First-principles data

Cd1 S2 Se1 Zn2 (space group P3m1, no. 156) / PBEsol / formation energy per atom -0.66 eV atom⁻¹
In2Si2O7 (space group C2/m), N substituting for O (site 2 of 3), 14.3% N / mBJ / total magnetic moment per cell 1 μB / largest on-site spin moment 0.602 μB
2H-WSSe, ultrathin sheet, 1L / r2SCAN+D3(BJ) / m$_{e}$* 0.33 m₀
iron diselenide (001) surface (space group Pa-3, no. 205), film 11.4 angstroms in thickness / PBEsol (remark: doubtful) / ionization potential 4.84 eV